Formula & Space group & Case & Method & Remark & Result \\
\hline
C$_{2}$H$_{5}$/RhAl(110), Al/Rh-terminated surface & - & lateral cell area: 1.01 nm² & rev-vdW-DF2 & - & work function (7.9 per nm²) 4.04 eV; mean Bader charge per adsorbate (7.9 per nm²) -0.29 e; work function (8.9 per nm²) 4.23 eV; mean Bader charge per adsorbate (8.9 per nm²) -0.48 e \\
cubic OsAl & Pm-3m & Cl interstitial & RPBE & not checked against measurements; may not be converged with the cell's size & formation energy relative to that of Cl's most stable site (extreme Os-rich limit, where a native defect costs no energy) 2.25 eV; formation energy relative to that of Cl's most stable site (extreme Al-rich limit, where a native defect costs no energy) 3.23 eV; formation energy relative to that of Cl's most stable site (chemical potentials midway between their two extremes) 2.74 eV \\
4H-carborundum & P6$_{3}$mc & O-F pair ($\mathrm{O_{C}}$–$\mathrm{F_{i}}$), 4H polytype, charge 0, spin 1/2, on the quasi-cubic site of C, about Cs symmetry, nucleus: Si with 4 C at 1.87 to 1.89 Å, 2.73 Å from the atom with the most spin, mean of 2 alike & HSE06 & the isotropic part lacks core polarization & isotropic ²⁹Si hyperfine coupling a -8.28 MHz; axial ²⁹Si hyperfine coupling b (A∥ = a + 2b) -1.82 MHz \\
amorphous InGaZnO4 & - & O atom (bonded to 2 In, 1 Ga and 1 Zn; 3.86 Å from the defect) at interstitial H (charge -1; as H on metal; nearest metals Zn at 1.6 Å, Zn at 1.7 Å, Ga at 2.5 Å, Ga at 2.8 Å and In at 3.5 Å) & r²SCAN & such values missed their lab check; a learned potential made the glass; usually not the lowest form at this charge; includes a lasting rearrangement of the glass & quadrupole coupling C_Q of ¹⁷O 1.49 MHz; field-gradient asymmetry η 0.80 \\
aqueous cleavage of the Si-Ge bond of SiH-Ge at a corner of a ten-atom cage cut from silicon and capped with H, as on a (111) face, with Si elsewhere (a cluster model of SiGe) by OH⁻ & - & 3 additional explicit water molecules, 1 M etchant, associative pathway, not the lowest path found & ωB97M-V/SMD//B3LYP-D4 & this method missed its lab check; rough, as a constrained structure stands in for a saddle; ωB97M-V's barriers for Ge and SiGe are far above those from measured etch rates & Gibbs energy barrier at 25 °C (largest rise from the reactants or any minimum reached first) 53.1 kJ/mol \\
orthorhombic Ni$_{3}$Si$_{2}$ & Cmcm & - & rev-vdW-DF2 & - & harmonic enthalpy of formation at 298 K -0.504 eV/atom \\
alpha-Al$_{3}$Y & - & (11-20) single crystal, in-plane transport perpendicular to [0001], fully diffuse surface scattering (p = 0) & r²SCAN + a Boltzmann size-effect model & not checked against measurements; its bulk resistivity comes from a calculation that missed its lab check & square-wire resistivity at 295 K (5 nm wide) 83.1 μΩ cm; square-wire resistivity at 295 K (10 nm wide) 52.0 μΩ cm; square-wire resistivity at 295 K (20 nm wide) 36.6 μΩ cm \\
pre-reaction complex of the gas-phase oxidative addition Ru(CO)$_{3}$ + NH$_{3}$ → RuH(NH$_{2}$)(CO)$_{3}$ & - & singlet spin state & PBE0-D3(BJ)//ωB97X-D3(BJ) & not checked against measurements & enthalpy at 298 K relative to the separated reactants -147.0 kJ/mol \\
PF$_{2}$O/Mo(110) & - & - & r²SCAN+rVV10//rev-vdW-DF2 & the same calculation in rev-vdW-DF2 missed its lab check & formation energy (against H2O(g), PH3(g), HF(g) and H2(g)) -4.00 eV \\
vacuum-separated HfO$_{2}$ (100) slab containing 8 cation planes and constructed from the tetragonal structure (space group P42/nmc) & - & indexed with a = 3.6 Å, b = 3.6 Å, c = 5.2 Å, clean slab biaxially strained by -3% & r²SCAN+rVV10 & not checked against measurements; the film left that phase as it relaxed, and what it became depends on the search; the k-mesh can miss a band edge & ionisation energy (mean of both faces) 6.07 eV; electron affinity (mean of both faces) 2.20 eV; theoretical band gap (counting any surface states) 3.87 eV \\
Ge–Si bond cleavage in GeH(SiH$_{3}$)$_{2}$-SiH$_{3}$ (a cluster model of SiGe) by F⁻ in aqueous solution & - & explicit solvation by 3 extra waters, 1 molar etchant, direct channel, not via an adduct & r²SCAN-D4/SMD//B3LYP-D4 & this method missed its lab check; the change with temperature is unreliable; ωB97M-V's barriers for Ge and SiGe are far above those from measured etch rates & log10 of the Eyring rate per bond in s⁻¹ (80 °C, 1 mol/L of etchant) -15.3 \\
the gas-phase dissociative ionization e⁻ + Mo(CO)(NH3) → Mo(NH3)⁺ + CO + 2 e⁻ & - & - & ωB97M-V//ωB97X-D3(BJ) & not checked against measurements & thermochemical threshold energy at 0 K 6.45 eV \\
gaseous FeBr(CO)3 & - & name: bromotricarbonyliron & binary-encounter-Bethe (BEB) theory on Hartree-Fock orbitals with an ωB97M-V threshold & not checked against measurements; Hartree-Fock's electronic state may differ from DFT's; a ground state's spin is unsure & total electron-impact ionization cross section at 10 eV 0.124 Å²; total electron-impact ionization cross section at 12 eV 0.599 Å²; total electron-impact ionization cross section at 15 eV 1.89 Å²; total electron-impact ionization cross section at 20 eV 4.08 Å²; total electron-impact ionization cross section at 30 eV 8.28 Å²; total electron-impact ionization cross section at 50 eV 12.2 Å² \\
gas-phase electron-impact dissociative ionization FeCl + e⁻ → Fe⁺ + Cl + 2e⁻ & - & - & CCSD(T)//ωB97X-D3(BJ) & not checked against measurements; a ground state's spin is unsure & thermochemical threshold energy at 0 K 11.32 eV \\
Hf$_{0.5}$Zr$_{0.5}$O$_{2}$ in the tetragonal P42/nmc structure with La replacing 6.25% of the cations, charge-balanced by vacancies on 1.56% of the O sites & - & polar-phase (001) in-plane lattice, ε$_{∥}$ = -1%, this phase in its lowest-energy epitaxial orientation, single quasirandom Hf$_{15}$Zr$_{15}$La$_{2}$O$_{63}$ supercell & r²SCAN+rVV10 & this method missed its lab check; the tetragonal cell is distorted, and is tetragonal only on average & mean static permittivity (at fixed strain) 53.7; static permittivity normal to the film (at fixed strain, with its fourfold axis in the film's plane) 52.9; lowest principal static permittivity (at fixed strain) 20.9; middle principal static permittivity (at fixed strain) 50.5; highest principal static permittivity (at fixed strain) 89.8 \\
the first intermediate in the aqueous cleavage of the Si-Si bond of SiH2(SiH3)-SiH3 (a cluster model of silicon) by OH⁻ with N(CH3)4⁺ & - & 3 further explicit waters, etchant at 1 mol/L, its parts already together, associative path; at this point: adduct & ωB97M-V/SMD//B3LYP-D4 & - & Si-Si Wiberg bond order (bond to the leaving group) 0.96; intrinsic atomic orbital charge on the central Si 0.53 e; intrinsic atomic orbital charge on the leaving Si 0.31 e; Si-O Wiberg bond order (new bond) 0.39 \\
non-crystalline SiOCN with 11 atom % H (represented by Si$_{40}$O$_{40}$N$_{18}$C$_{10}$H$_{14}$) & - & reaction Si-N + HCl → Si-Cl + H-N of one molecule with one Si-N bond, at one 1.74 Å bond picked as typical, with the attacked Si bonded to 3 O and 1 N, and the leaving N to 1 H and 2 Si at angles of 107° and 139° to the bond, in the product & r²SCAN+rVV10 & the glass is a bond-switching model; the attacked bond doesn't fully break & Bader charge of the attacked Si 3.16 e; Bader charge of the leaving N -1.66 e; Bader charge of the molecule's Cl -0.75 e; Bader charge of the transferred H 0.48 e \\
clean (110) surface of tungsten & - & reaction WCl5 → WCl5* (between the inhibitors) at a full inhibitor layer of butanethiol (bound by BuSH → C4H9* + S* + ½ H2; 2.7 per nm²), slab cell with a surface area of 1.48 nm² & rev-vdW-DF2//r²SCAN+rVV10 & not checked against measurements; the inhibitors move aside, over an unknown barrier & reaction energy (from the separated reactants to the adsorbed products) -2.22 eV \\
gaseous RhO3 & - & name: rhodium trioxide & ωB97M-V//ωB97X-D3(BJ) & spin-contaminated; a ground state's spin is unsure & change in the cation's energy on relaxing from the neutral's geometry -0.01 eV \\
gas-phase dissociative ionization e⁻ + LaCl2(NEtMe) → LaCl(NEtMe) + Cl⁺ + 2 e⁻ & - & - & ωB97M-V//ωB97X-D3(BJ) & not checked against measurements & thermochemical threshold energy at 0 K 18.51 eV \\
the reaction CH3Br* → CH3* + Br* on Si-terminated C54-TiSi2(111) & - & - & harmonic transition-state theory on RPBE//rev-vdW-DF2 & the reactant is unbound in this method, so this means little & log10 of the forward rate constant in s⁻¹ (200 °C) 5.2; log10 of the forward rate constant in s⁻¹ (300 °C) 6.6; log10 of the forward rate constant in s⁻¹ (400 °C) 7.5 \\
OH-terminated amorphous Al$_{2}$O$_{3}$ (7.2 OH nm⁻²) & - & reaction O-H* + SnCl4 → O-SnCl3* + HCl, slab cell with a surface area of 1.11 nm² & optB88-vdW//r²SCAN+rVV10 & r2SCAN+rVV10 missed its lab check on barriers; one patch of a glass that a learned potential made; other bonds change too; the products lie above the transition state; the slab has a lower form & activation barrier (from the adsorbed state) 0.61 eV; transition-state energy (relative to the separated reactants) -0.88 eV \\
gas-phase ion-pair formation e⁻ + YCl2(OiPr) → YCl(OiPr)⁺ + Cl⁻ + e⁻ & - & - & r²SCAN-D4//ωB97X-D3(BJ) & not checked against measurements & thermochemical threshold energy at 0 K 7.54 eV \\
an isolated pair of neutral Mg and W atoms & - & lowest electronic state found, relative to the separate atoms & scalar-relativistic LDA & not checked against measurements; lacks spin-orbit coupling, which matters here & interaction energy (2.6 Å apart) -1.133 eV \\